DFT results

trigonal YAl2Si2 (#164) was studied in r2SCAN, where its crystal density equals 3.31 g/cm^3, its energy above the lowest-energy combination of other phases equals -13 meV per atom, its cohesion energy equals 4.55 eV atom⁻¹ and its total density of states (TDOS) at E_F equals 0.31 per eV per atom.